{"compound": "Hf₂MoIn", "space_group": "P4/mmm, #123", "method": "MGGAC", "density of states N(E) averaged over approximately E_F ± 0.2 eV [states/eV per atom]": 0.501, "mean Fermi velocity ⟨v_F⟩ [10⁵ m/s]": 4.377}